According to vdW-DF2, acetone adsorbed on bare NiSi(010), in the setting Pnma, whose b is the shortest axis (0.89 intact molecules per nm²) (remark: the thin slab distorts; the surface is metastable, as it has a lower form) has a d_min(O_ads-Si_surf) of 1.68 angstrom.